Computed values

Ba1 C1 N2 [R-3c], conduction electrons
functional: HSE06 + SOC
S (300 K, doping 1e+18 cm⁻³): -467 uV/K
S (300 K, doping 1e+19 cm⁻³): -272 uV/K
S (300 K, doping 1e+20 cm⁻³): -105 uV/K
S (300 K, doping 1e+21 cm⁻³): -21 uV/K

BiCuS2 [Pnma], electrons
functional: r2SCAN + SOC
remark: The undoped crystal's own electrons and holes change the coefficient by 10 μV/K or more up to 10¹⁸ per cm³ at 600 K and up to 10²⁰ at 900 K, and the second set's often at heavier doping and lower temperature too. Those values hang on the gap, and on giving electrons and holes the same relaxation time. r2SCAN usually makes a gap too narrow. HSE06 gives these bands a gap of 1.07 eV
S (300 K, doping 1e+18 cm⁻³): -542 uV/K
S (300 K, doping 1e+19 cm⁻³): -350 uV/K
S (300 K, doping 1e+20 cm⁻³): -194 uV/K
S (300 K, doping 1e+21 cm⁻³): -87 uV/K

niningerite (MgS), conduction electrons
functional: HSE06 + SOC
S (300 K, doping 1e+18 cm⁻³): -452 uV/K
S (300 K, doping 1e+19 cm⁻³): -258 uV/K
S (300 K, doping 1e+20 cm⁻³): -95 uV/K
S (300 K, doping 1e+21 cm⁻³): -24 uV/K

tetragonal Mg<sub>2</sub>TiO<sub>4</sub>, conduction electrons
functional: HSE06 + SOC
S (300 K, doping 1e+18 cm⁻³): -678 uV/K
S (300 K, doping 1e+19 cm⁻³): -480 uV/K
S (300 K, doping 1e+20 cm⁻³): -286 uV/K
S (300 K, doping 1e+21 cm⁻³): -120 uV/K

Bi1 La1 O4 [C2/c], holes
functional: r2SCAN + SOC
remark: The undoped crystal's own electrons and holes change the coefficient by 10 μV/K or more up to 10¹⁸ per cm³ at 900 K, and the second set's often at heavier doping and lower temperature too. Those values hang on the gap, and on giving electrons and holes the same relaxation time. r2SCAN usually makes a gap too narrow. HSE06 gives these bands a gap of 2.49 eV
S (300 K, doping 1e+18 cm⁻³): 722 uV/K
S (300 K, doping 1e+19 cm⁻³): 524 uV/K
S (300 K, doping 1e+20 cm⁻³): 329 uV/K
S (300 K, doping 1e+21 cm⁻³): 159 uV/K

Ba1 Ge6 N8 [Imm2], holes
functional: HSE06 + SOC
S (300 K, doping 1e+18 cm⁻³): 655 uV/K
S (300 K, doping 1e+19 cm⁻³): 458 uV/K
S (300 K, doping 1e+20 cm⁻³): 266 uV/K
S (300 K, doping 1e+21 cm⁻³): 108 uV/K

zavaritskite (BiOF) [P4/nmm], holes
functional: r2SCAN + SOC
S (300 K, doping 1e+18 cm⁻³): 684 uV/K
S (300 K, doping 1e+19 cm⁻³): 485 uV/K
S (300 K, doping 1e+20 cm⁻³): 288 uV/K
S (300 K, doping 1e+21 cm⁻³): 104 uV/K

CaCuSF [P4/nmm], electrons
functional: r2SCAN + SOC
S (300 K, doping 1e+18 cm⁻³): -373 uV/K
S (300 K, doping 1e+19 cm⁻³): -186 uV/K
S (300 K, doping 1e+20 cm⁻³): -57 uV/K